First-principles data

Ba3 Cr2 F2 O5 (I4/mmm) by r²SCAN → largest spin moment on one atom 2.750 μB
MnAl2TiO6 (R3), on the lattice of MnNi2TiO6 by PBE → largest spin moment on one atom 4.690 μB
GdCr6Ge6 (P6/mmm) by PBE+U → largest spin moment on one atom 6.900 μB
F5 Fe1 Zn1 (P-1) by r²SCAN → largest spin moment on one atom 4.280 μB